H interstitial in amorphous In-Ga-Zn-O (In:Ga:Zn = 2:1:2) (realization no. 5 of the 161-atom cell, electron chemical potential at the CBM, atomic reference ½H₂) was studied in HISS (remark: a learned potential made the glass; the activation energy is too high, to judge by measurements), where its E_form,min + E_mig (long-range), charge +1 equals 0.48 eV.
Within HISS, H interstitial in amorphous In-Ga-Zn-O (In:Ga:Zn = 4:1:1) (realization no. 6 of the 174-atom cell, electron chemical potential at the CBM, atomic reference ½H₂) (remark: a learned potential made the glass; the activation energy is too high, to judge by measurements) is found to have an E_form,min + E_mig (long-range), charge +1 of 0.24 eV.
Within r2SCAN, interstitial H in amorphous In-Ga-O with an In/Ga atomic ratio of 1/1 (averaged over samples, EF at the CBM, relative to ½H₂) (remark: a learned potential made the glass; the activation energy is too high, to judge by measurements) is found to have an E_form,min + E_mig (long-range), charge +1 of 0.10 eV.
interstitial H in amorphous In-Mg-O with an In/Mg atomic ratio of 5/1 (realization no. 4 of the 145-atom cell, electron chemical potential at the CBM, atomic reference ½H₂) was studied in DD-PBE0 (remark: a learned potential made the glass; the activation energy is too high, to judge by measurements on In-Ga-Zn oxides), where its E_form,min + E_mig (long-range), charge +1 equals 0.25 eV.
Within r2SCAN, H interstitial in amorphous In-Ga-Sn-O (In:Ga:Sn = 4:1:1) (realization no. 6 of the 155-atom cell, electron chemical potential at the CBM, atomic reference ½H₂) (remark: a learned potential made the glass; the activation energy is too high, to judge by measurements on In-Ga-Zn oxides) is found to have an E_form,min + E_mig (long-range), charge +1 of -0.31 eV.
Within HSE06, interstitial H in amorphous In-Ga-Zn oxide (In:Ga:Zn = 1:1:4) (156-atom sample no. 4, Fermi level at the conduction band minimum, against ½H2) (remark: a learned potential made the glass; the activation energy is too high, to judge by measurements) is found to have an E_form,min + E_mig (long-range), charge +1 of 0.24 eV.
Within HSE06, interstitial H in amorphous In-Zn-O with an In/Zn atomic ratio of 2/1 (realization no. 4 of the 168-atom cell, electron chemical potential at the CBM, atomic reference ½H₂) (remark: a learned potential made the glass; the activation energy is too high, to judge by measurements) is found to have an E_form,min + E_mig (long-range), charge +1 of -0.44 eV.
Within HSE06 (relaxed in HSE06), interstitial H in amorphous Sn-Zn-O with an Sn/Zn atomic ratio of 1/2 (realization no. 4 of the 154-atom cell, electron chemical potential at the CBM, atomic reference ½H₂) (remark: a learned potential made the glass; the activation energy is too high, to judge by measurements on In-Ga-Zn oxides) is found to have an E_form,min + E_mig (long-range), charge +1 of 0.00 eV.
Within r2SCAN, interstitial H in amorphous Ga-Zn-O with an Ga/Zn atomic ratio of 5/1 (realization no. 6 of the 174-atom cell, electron chemical potential at the CBM, atomic reference ½H₂) (remark: a learned potential made the glass; the activation energy is too high, to judge by measurements) is found to have an E_form,min + E_mig (long-range), charge +1 of 0.77 eV.
H_i in low-density a-InGaZnO₄ (ρ = 4.75 g/cm³) (realization no. 7 of the 168-atom cell, electron chemical potential at the CBM, atomic reference ½H₂) was studied in HSE06 (remark: a learned potential made the glass; the activation energy is too high, to judge by measurements), where its E_form,min + E_mig (long-range), charge +1 equals 0.35 eV.
Within r2SCAN, interstitial H in amorphous Ga-Zn-O with an Ga/Zn atomic ratio of 1/5 (realization no. 1 of the 150-atom cell, electron chemical potential at the CBM, atomic reference ½H₂) (remark: a learned potential made the glass; the activation energy is too high, to judge by measurements) is found to have an E_form,min + E_mig (long-range), charge +1 of 0.22 eV.
Within r2SCAN, H interstitial in amorphous In-Ga-Zn-O (In:Ga:Zn = 1:4:1) (realization no. 5 of the 174-atom cell, electron chemical potential at the CBM, atomic reference ½H₂) (remark: a learned potential made the glass; the activation energy is too high, to judge by measurements) is found to have an E_form,min + E_mig (long-range), charge +1 of 0.38 eV.